First-principles data

rev-vdW-DF2 predicts that the reaction CH3CH(CH3)OH* → CH3CH(CH3)O* + H* on Ru(0001) precovered with 1.3 dmbd per nm² (1.59 nm² cell, dmbd: 2,3-dimethylbutadiene) has a length of the breaking O-H bond in the transition state of 1.42 Å, an absolute value of the transition-state imaginary frequency, frozen slab of 1174 cm⁻¹, a net adsorbate charge at the transition state from Bader analysis of -0.39 e and a ΔE_ZPE‡ for the forward reaction of -0.24 eV.
rev-vdW-DF2 predicts that H abstraction from CH₃OH* forming CH₃O* and H* on Mo(321) functionalized with 1.8 acac per nm² (1.67 nm² cell, acac: acetylacetonate) (remark: the layer has a lower arrangement that the search missed) has a length of the breaking O-H bond in the transition state of 1.22 Å, an absolute value of the transition-state imaginary frequency, frozen slab of 1305 cm⁻¹, a net adsorbate charge at the transition state from Bader analysis of -0.31 e and a ΔE_ZPE‡ for the forward reaction of -0.19 eV.